formula, space group, method, B_0 [GPa]
fluorite-type AuIn2, -, r²SCAN+rVV10, 76
Hf24MnSi15, "Imm2, orthorhombic", PBEsol, 150